DFT results

| Compound | Symmetry | System | Method | Atomic volume [A^3/atom] |
|---|---|---|---|---|
| zirconium tungsten molybdenum nitride (ZrWMo2N4) | P2/m | pressurized to 3 GPa | MACE-MPA-0 (machine-learned potential) | 10.5 |
| titanium platinum silicide (TiPtSi) | F-43m | pressurized to 16 GPa | DFT-LDA | 15.2 |